First-principles data

When the reaction O-H* + Ru(chd)(CO)3 → O-Ru(CO)3(chd·H)* (Ru(chd)(CO)3 = tricarbonyl(1,3-cyclohexadiene)ruthenium) at a full inhibitor layer of bis(dimethylamino)dimethylsilane (bound by SiMe2(NMe2)2 + H* → SiC4H12N* + C2H7N; 2.1 per nm²) on amorphous SiO2 with 4.1 OH per nm² (1.45 nm² cell, gas at 10 Pa) is calculated with transition-state theory on ωB97M-V//r2SCAN+rVV10 (remark: not checked against measurements; from a constrained structure, not a true saddle; one patch of a glass that a learned potential made; the slab has a lower form; with estimated vibrations), the log10(k/s⁻¹) from the adsorbed state at 250 °C is -29.9.